compound, symmetry, method, result
Sr3Ru2Ge7, Cmmm, r²SCAN, bare Drude plasma energy 3.61 eV; smallest principal Drude plasma energy ħω_p 2.20 eV; lowest-energy plasmon 14.80 eV; localized surface plasmon resonance quality factor −ε_1/ε_2 at 633 nm 0.32; total solar absorptance of an opaque surface 42 %; luminous transmittance T_lum for a 10 nm thin film 33 %
Ca3Ag2Zn, P4/mmm, r²SCAN, "optical dielectric constant (real part, 633 nm) -8.0; imaginary permittivity ε″ at 633 nm 6.3"